{"formula": "wurtzite AlN", "sg": "P6_3mc", "case": "Zn on the Al site, charge 0, spin 1/2, about C3v symmetry, nucleus: N with 3 Al at 1.85 to 1.89 Å and 1 Zn at 1.97 Å, 3.3 Å from the atom with the most spin, mean of 3 alike", "xc": "HSE06", "PAW-sphere p spin population of the atom [electrons]": 0.038}
{"formula": "HfSiO4", "sg": "I41/amd", "case": "P on Si's site next to Ti on Hf's site, charge -1, spin 1, about Cs symmetry, nucleus: O with 1 P at 1.51 Å and 1 Hf at 2.13 Å, 2.73 Å from the atom with the most spin", "xc": "HSE06", "PAW-sphere p spin population of the atom [electrons]": 0.007}